{"formula": "orthorhombic CaO3", "sg": "Aea2, no. 41", "xc": "DFT-r2SCAN", "κ_ph,a (300 K, r2SCAN BTE) [W m⁻¹ K⁻¹]": 3.09, "b-axis lattice thermal conductivity at 300 K from the Boltzmann transport equation with r2SCAN [W m⁻¹ K⁻¹]": 3.15, "κ_L along c at 300 K (r2SCAN-BTE) [W m⁻¹ K⁻¹]": 2.76, "mean free path above which phonons carry half of the heat at 300 K (Boltzmann transport, r²SCAN) [nm]": 7.5, "r2SCAN-BTE orientationally averaged lattice thermal conductivity at 300 K in the isotopically pure limit [W m⁻¹ K⁻¹]": 3.01, "r2SCAN BTE 4ph share of heat-carrying phonon scattering at T = 300 K [%]": 37.6}
{"formula": "Mg2In2Te5", "sg": "P-3m1", "xc": "r²SCAN+rVV10", "κ_ph,a (300 K, r2SCAN BTE) [W m⁻¹ K⁻¹]": 2.20, "b-axis lattice thermal conductivity at 300 K from the Boltzmann transport equation with r2SCAN [W m⁻¹ K⁻¹]": 2.20, "κ_L along c at 300 K (r2SCAN-BTE) [W m⁻¹ K⁻¹]": 0.63, "mean free path above which phonons carry half of the heat at 300 K (Boltzmann transport, r²SCAN) [nm]": 20.1, "r2SCAN-BTE orientationally averaged lattice thermal conductivity at 300 K in the isotopically pure limit [W m⁻¹ K⁻¹]": 1.69, "r2SCAN BTE 4ph share of heat-carrying phonon scattering at T = 300 K [%]": 15.8}
{"formula": "cubic MgCr2Se4", "sg": "Fd-3m, no. 227", "xc": "DFT-r2SCAN", "remark": "without scattering by spins", "κ_ph,a (300 K, r2SCAN BTE) [W m⁻¹ K⁻¹]": 13.01, "b-axis lattice thermal conductivity at 300 K from the Boltzmann transport equation with r2SCAN [W m⁻¹ K⁻¹]": 13.01, "κ_L along c at 300 K (r2SCAN-BTE) [W m⁻¹ K⁻¹]": 13.01, "r2SCAN-BTE orientationally averaged lattice thermal conductivity at 300 K in the isotopically pure limit [W m⁻¹ K⁻¹]": 13.48, "phonon thermal conductivity κ_ph in the direction where it is highest, from the Boltzmann equation with r2SCAN at 300 K [W m⁻¹ K⁻¹]": 13.01}
{"formula": "monoclinic YSc3S6", "sg": "P2_1/m, no. 11", "xc": "r²SCAN+rVV10", "κ_ph,a (300 K, r2SCAN BTE) [W m⁻¹ K⁻¹]": 2.28, "b-axis lattice thermal conductivity at 300 K from the Boltzmann transport equation with r2SCAN [W m⁻¹ K⁻¹]": 5.49, "κ_L along c at 300 K (r2SCAN-BTE) [W m⁻¹ K⁻¹]": 3.37, "mean free path above which phonons carry half of the heat at 300 K (Boltzmann transport, r²SCAN) [nm]": 19.3, "r2SCAN-BTE orientationally averaged lattice thermal conductivity at 300 K in the isotopically pure limit [W m⁻¹ K⁻¹]": 3.78, "r2SCAN BTE 4ph share of heat-carrying phonon scattering at T = 300 K [%]": 4.8}
{"formula": "monoclinic Ag2ZnIn2S5", "sg": "Cm, no. 8", "xc": "DFT-r2SCAN", "κ_ph,a (300 K, r2SCAN BTE) [W m⁻¹ K⁻¹]": 1.23, "b-axis lattice thermal conductivity at 300 K from the Boltzmann transport equation with r2SCAN [W m⁻¹ K⁻¹]": 1.88, "κ_L along c at 300 K (r2SCAN-BTE) [W m⁻¹ K⁻¹]": 0.99, "mean free path above which phonons carry half of the heat at 300 K (Boltzmann transport, r²SCAN) [nm]": 19.7, "r2SCAN-BTE orientationally averaged lattice thermal conductivity at 300 K in the isotopically pure limit [W m⁻¹ K⁻¹]": 1.39, "r2SCAN BTE 4ph share of heat-carrying phonon scattering at T = 300 K [%]": 30.8}
{"formula": "tetragonal Sc2MoO6", "sg": "P4_2/mnm, no. 136", "xc": "DFT-r2SCAN", "κ_ph,a (300 K, r2SCAN BTE) [W m⁻¹ K⁻¹]": 6.97, "b-axis lattice thermal conductivity at 300 K from the Boltzmann transport equation with r2SCAN [W m⁻¹ K⁻¹]": 6.97, "κ_L along c at 300 K (r2SCAN-BTE) [W m⁻¹ K⁻¹]": 7.22, "mean free path above which phonons carry half of the heat at 300 K (Boltzmann transport, r²SCAN) [nm]": 14.7, "r2SCAN-BTE orientationally averaged lattice thermal conductivity at 300 K in the isotopically pure limit [W m⁻¹ K⁻¹]": 7.10, "r2SCAN BTE 4ph share of heat-carrying phonon scattering at T = 300 K [%]": 12.6}
{"formula": "orthorhombic Ba5Sb4", "sg": "Cmce, no. 64", "xc": "DFT-r2SCAN", "κ_ph,a (300 K, r2SCAN BTE) [W m⁻¹ K⁻¹]": 0.87, "b-axis lattice thermal conductivity at 300 K from the Boltzmann transport equation with r2SCAN [W m⁻¹ K⁻¹]": 0.83, "κ_L along c at 300 K (r2SCAN-BTE) [W m⁻¹ K⁻¹]": 0.95, "mean free path above which phonons carry half of the heat at 300 K (Boltzmann transport, r²SCAN) [nm]": 15.0, "r2SCAN-BTE orientationally averaged lattice thermal conductivity at 300 K in the isotopically pure limit [W m⁻¹ K⁻¹]": 0.88, "r2SCAN BTE 4ph share of heat-carrying phonon scattering at T = 300 K [%]": 7.0}
{"formula": "tetragonal AgAlSnS4", "sg": "I-4, no. 82", "xc": "r²SCAN+rVV10", "κ_ph,a (300 K, r2SCAN BTE) [W m⁻¹ K⁻¹]": 2.37, "b-axis lattice thermal conductivity at 300 K from the Boltzmann transport equation with r2SCAN [W m⁻¹ K⁻¹]": 2.37, "κ_L along c at 300 K (r2SCAN-BTE) [W m⁻¹ K⁻¹]": 2.28, "mean free path above which phonons carry half of the heat at 300 K (Boltzmann transport, r²SCAN) [nm]": 50.8, "r2SCAN-BTE orientationally averaged lattice thermal conductivity at 300 K in the isotopically pure limit [W m⁻¹ K⁻¹]": 2.36, "r2SCAN BTE 4ph share of heat-carrying phonon scattering at T = 300 K [%]": 20.6}
{"formula": "monoclinic Cu2AlSe3", "sg": "Cc, no. 9", "xc": "DFT-r2SCAN", "remark": "without scattering by electrons; metallic, and in good metals electrons carry most of the heat; the lattice part leaves out scattering by electrons, so may be too high", "κ_ph,a (300 K, r2SCAN BTE) [W m⁻¹ K⁻¹]": 8.12, "b-axis lattice thermal conductivity at 300 K from the Boltzmann transport equation with r2SCAN [W m⁻¹ K⁻¹]": 7.62, "κ_L along c at 300 K (r2SCAN-BTE) [W m⁻¹ K⁻¹]": 8.67, "r2SCAN-BTE orientationally averaged lattice thermal conductivity at 300 K in the isotopically pure limit [W m⁻¹ K⁻¹]": 8.15, "phonon thermal conductivity κ_ph in the direction where it is highest, from the Boltzmann equation with r2SCAN at 300 K [W m⁻¹ K⁻¹]": 8.74}
{"formula": "CuGa3As2Te2", "sg": "P-4m2", "xc": "DFT-r2SCAN", "κ_ph,a (300 K, r2SCAN BTE) [W m⁻¹ K⁻¹]": 15.22, "b-axis lattice thermal conductivity at 300 K from the Boltzmann transport equation with r2SCAN [W m⁻¹ K⁻¹]": 15.22, "κ_L along c at 300 K (r2SCAN-BTE) [W m⁻¹ K⁻¹]": 9.34, "mean free path above which phonons carry half of the heat at 300 K (Boltzmann transport, r²SCAN) [nm]": 99.4, "r2SCAN-BTE orientationally averaged lattice thermal conductivity at 300 K in the isotopically pure limit [W m⁻¹ K⁻¹]": 13.61, "r2SCAN BTE 4ph share of heat-carrying phonon scattering at T = 300 K [%]": 12.2}
{"formula": "rutile ZnF2", "sg": "P42/mnm", "xc": "DFT-r2SCAN", "κ_ph,a (300 K, r2SCAN BTE) [W m⁻¹ K⁻¹]": 6.97, "b-axis lattice thermal conductivity at 300 K from the Boltzmann transport equation with r2SCAN [W m⁻¹ K⁻¹]": 6.97, "κ_L along c at 300 K (r2SCAN-BTE) [W m⁻¹ K⁻¹]": 9.23, "mean free path above which phonons carry half of the heat at 300 K (Boltzmann transport, r²SCAN) [nm]": 12.1, "r2SCAN-BTE orientationally averaged lattice thermal conductivity at 300 K in the isotopically pure limit [W m⁻¹ K⁻¹]": 7.81, "r2SCAN BTE 4ph share of heat-carrying phonon scattering at T = 300 K [%]": 12.7}
{"formula": "Sr2CuGaO3S", "sg": "P4/nmm", "xc": "DFT-r2SCAN", "κ_ph,a (300 K, r2SCAN BTE) [W m⁻¹ K⁻¹]": 3.52, "b-axis lattice thermal conductivity at 300 K from the Boltzmann transport equation with r2SCAN [W m⁻¹ K⁻¹]": 3.52, "κ_L along c at 300 K (r2SCAN-BTE) [W m⁻¹ K⁻¹]": 1.43, "mean free path above which phonons carry half of the heat at 300 K (Boltzmann transport, r²SCAN) [nm]": 6.6, "r2SCAN-BTE orientationally averaged lattice thermal conductivity at 300 K in the isotopically pure limit [W m⁻¹ K⁻¹]": 2.83, "r2SCAN BTE 4ph share of heat-carrying phonon scattering at T = 300 K [%]": 16.6}
{"formula": "trigonal Ba2MgH6", "sg": "P-3m1, no. 164", "xc": "DFT-r2SCAN", "κ_ph,a (300 K, r2SCAN BTE) [W m⁻¹ K⁻¹]": 4.96, "b-axis lattice thermal conductivity at 300 K from the Boltzmann transport equation with r2SCAN [W m⁻¹ K⁻¹]": 4.96, "κ_L along c at 300 K (r2SCAN-BTE) [W m⁻¹ K⁻¹]": 6.24, "mean free path above which phonons carry half of the heat at 300 K (Boltzmann transport, r²SCAN) [nm]": 49.0, "r2SCAN-BTE orientationally averaged lattice thermal conductivity at 300 K in the isotopically pure limit [W m⁻¹ K⁻¹]": 5.46, "r2SCAN BTE 4ph share of heat-carrying phonon scattering at T = 300 K [%]": 4.8}
{"formula": "orthorhombic Lu2MgS4", "sg": "Pnma, no. 62", "xc": "DFT-r2SCAN", "κ_ph,a (300 K, r2SCAN BTE) [W m⁻¹ K⁻¹]": 2.91, "b-axis lattice thermal conductivity at 300 K from the Boltzmann transport equation with r2SCAN [W m⁻¹ K⁻¹]": 4.56, "κ_L along c at 300 K (r2SCAN-BTE) [W m⁻¹ K⁻¹]": 4.02, "mean free path above which phonons carry half of the heat at 300 K (Boltzmann transport, r²SCAN) [nm]": 94.7, "r2SCAN-BTE orientationally averaged lattice thermal conductivity at 300 K in the isotopically pure limit [W m⁻¹ K⁻¹]": 3.85, "r2SCAN BTE 4ph share of heat-carrying phonon scattering at T = 300 K [%]": 5.5}
{"formula": "monoclinic BiGaS3", "sg": "P2_1/m, no. 11", "xc": "r²SCAN+rVV10", "κ_ph,a (300 K, r2SCAN BTE) [W m⁻¹ K⁻¹]": 1.06, "b-axis lattice thermal conductivity at 300 K from the Boltzmann transport equation with r2SCAN [W m⁻¹ K⁻¹]": 6.49, "κ_L along c at 300 K (r2SCAN-BTE) [W m⁻¹ K⁻¹]": 1.89, "mean free path above which phonons carry half of the heat at 300 K (Boltzmann transport, r²SCAN) [nm]": 30.2, "r2SCAN-BTE orientationally averaged lattice thermal conductivity at 300 K in the isotopically pure limit [W m⁻¹ K⁻¹]": 3.20, "r2SCAN BTE 4ph share of heat-carrying phonon scattering at T = 300 K [%]": 9.0}
{"formula": "Mg2GaCr3S8", "sg": "R-3m", "xc": "DFT-r2SCAN", "remark": "without scattering by spins", "κ_ph,a (300 K, r2SCAN BTE) [W m⁻¹ K⁻¹]": 10.96, "b-axis lattice thermal conductivity at 300 K from the Boltzmann transport equation with r2SCAN [W m⁻¹ K⁻¹]": 10.96, "κ_L along c at 300 K (r2SCAN-BTE) [W m⁻¹ K⁻¹]": 10.21, "r2SCAN-BTE orientationally averaged lattice thermal conductivity at 300 K in the isotopically pure limit [W m⁻¹ K⁻¹]": 10.83, "phonon thermal conductivity κ_ph in the direction where it is highest, from the Boltzmann equation with r2SCAN at 300 K [W m⁻¹ K⁻¹]": 10.96}
{"formula": "chalcopyrite BeGeAs2", "xc": "DFT-r2SCAN", "κ_ph,a (300 K, r2SCAN BTE) [W m⁻¹ K⁻¹]": 46.43, "b-axis lattice thermal conductivity at 300 K from the Boltzmann transport equation with r2SCAN [W m⁻¹ K⁻¹]": 46.43, "κ_L along c at 300 K (r2SCAN-BTE) [W m⁻¹ K⁻¹]": 45.32, "mean free path above which phonons carry half of the heat at 300 K (Boltzmann transport, r²SCAN) [nm]": 336.3, "r2SCAN-BTE orientationally averaged lattice thermal conductivity at 300 K in the isotopically pure limit [W m⁻¹ K⁻¹]": 48.79, "r2SCAN BTE 4ph share of heat-carrying phonon scattering at T = 300 K [%]": 6.1}
{"formula": "matlockite-type BaIF", "sg": "P4/nmm", "xc": "DFT-r2SCAN", "κ_ph,a (300 K, r2SCAN BTE) [W m⁻¹ K⁻¹]": 1.93, "b-axis lattice thermal conductivity at 300 K from the Boltzmann transport equation with r2SCAN [W m⁻¹ K⁻¹]": 1.93, "κ_L along c at 300 K (r2SCAN-BTE) [W m⁻¹ K⁻¹]": 1.03, "mean free path above which phonons carry half of the heat at 300 K (Boltzmann transport, r²SCAN) [nm]": 7.6, "r2SCAN-BTE orientationally averaged lattice thermal conductivity at 300 K in the isotopically pure limit [W m⁻¹ K⁻¹]": 1.63, "r2SCAN BTE 4ph share of heat-carrying phonon scattering at T = 300 K [%]": 16.5}
{"formula": "orthorhombic Li3MoO4", "sg": "Pmmn, no. 59", "xc": "DFT-r2SCAN", "remark": "without scattering by electrons or spins", "κ_ph,a (300 K, r2SCAN BTE) [W m⁻¹ K⁻¹]": 20.23, "b-axis lattice thermal conductivity at 300 K from the Boltzmann transport equation with r2SCAN [W m⁻¹ K⁻¹]": 7.33, "κ_L along c at 300 K (r2SCAN-BTE) [W m⁻¹ K⁻¹]": 5.69, "r2SCAN-BTE orientationally averaged lattice thermal conductivity at 300 K in the isotopically pure limit [W m⁻¹ K⁻¹]": 11.33, "phonon thermal conductivity κ_ph in the direction where it is highest, from the Boltzmann equation with r2SCAN at 300 K [W m⁻¹ K⁻¹]": 20.23}
{"formula": "monoclinic La(CN2)Br", "sg": "P2_1/m, no. 11", "xc": "DFT-r2SCAN", "κ_ph,a (300 K, r2SCAN BTE) [W m⁻¹ K⁻¹]": 4.32, "b-axis lattice thermal conductivity at 300 K from the Boltzmann transport equation with r2SCAN [W m⁻¹ K⁻¹]": 3.99, "κ_L along c at 300 K (r2SCAN-BTE) [W m⁻¹ K⁻¹]": 3.08, "mean free path above which phonons carry half of the heat at 300 K (Boltzmann transport, r²SCAN) [nm]": 18.9, "r2SCAN-BTE orientationally averaged lattice thermal conductivity at 300 K in the isotopically pure limit [W m⁻¹ K⁻¹]": 3.79, "r2SCAN BTE 4ph share of heat-carrying phonon scattering at T = 300 K [%]": 8.7}
{"formula": "monoclinic YAl3N4", "sg": "Cm, no. 8", "xc": "DFT-r2SCAN", "κ_ph,a (300 K, r2SCAN BTE) [W m⁻¹ K⁻¹]": 23.85, "b-axis lattice thermal conductivity at 300 K from the Boltzmann transport equation with r2SCAN [W m⁻¹ K⁻¹]": 44.30, "κ_L along c at 300 K (r2SCAN-BTE) [W m⁻¹ K⁻¹]": 21.61, "mean free path above which phonons carry half of the heat at 300 K (Boltzmann transport, r²SCAN) [nm]": 62.2, "r2SCAN-BTE orientationally averaged lattice thermal conductivity at 300 K in the isotopically pure limit [W m⁻¹ K⁻¹]": 29.35, "r2SCAN BTE 4ph share of heat-carrying phonon scattering at T = 300 K [%]": 2.0}
{"formula": "MgCd3S4", "sg": "P-43m", "xc": "DFT-r2SCAN", "κ_ph,a (300 K, r2SCAN BTE) [W m⁻¹ K⁻¹]": 8.84, "b-axis lattice thermal conductivity at 300 K from the Boltzmann transport equation with r2SCAN [W m⁻¹ K⁻¹]": 8.84, "κ_L along c at 300 K (r2SCAN-BTE) [W m⁻¹ K⁻¹]": 8.84, "mean free path above which phonons carry half of the heat at 300 K (Boltzmann transport, r²SCAN) [nm]": 164.4, "r2SCAN-BTE orientationally averaged lattice thermal conductivity at 300 K in the isotopically pure limit [W m⁻¹ K⁻¹]": 9.15, "r2SCAN BTE 4ph share of heat-carrying phonon scattering at T = 300 K [%]": 25.0}
{"formula": "β-ZnB4O7", "xc": "DFT-r2SCAN", "κ_ph,a (300 K, r2SCAN BTE) [W m⁻¹ K⁻¹]": 20.88, "b-axis lattice thermal conductivity at 300 K from the Boltzmann transport equation with r2SCAN [W m⁻¹ K⁻¹]": 25.17, "κ_L along c at 300 K (r2SCAN-BTE) [W m⁻¹ K⁻¹]": 24.73, "mean free path above which phonons carry half of the heat at 300 K (Boltzmann transport, r²SCAN) [nm]": 134.4, "r2SCAN-BTE orientationally averaged lattice thermal conductivity at 300 K in the isotopically pure limit [W m⁻¹ K⁻¹]": 24.31, "r2SCAN BTE 4ph share of heat-carrying phonon scattering at T = 300 K [%]": 4.0}
{"formula": "orthorhombic La3GaSe6", "sg": "Cmc2_1, no. 36", "xc": "DFT-r2SCAN", "κ_ph,a (300 K, r2SCAN BTE) [W m⁻¹ K⁻¹]": 1.96, "b-axis lattice thermal conductivity at 300 K from the Boltzmann transport equation with r2SCAN [W m⁻¹ K⁻¹]": 1.64, "κ_L along c at 300 K (r2SCAN-BTE) [W m⁻¹ K⁻¹]": 2.16, "mean free path above which phonons carry half of the heat at 300 K (Boltzmann transport, r²SCAN) [nm]": 50.7, "r2SCAN-BTE orientationally averaged lattice thermal conductivity at 300 K in the isotopically pure limit [W m⁻¹ K⁻¹]": 1.93, "r2SCAN BTE 4ph share of heat-carrying phonon scattering at T = 300 K [%]": 4.8}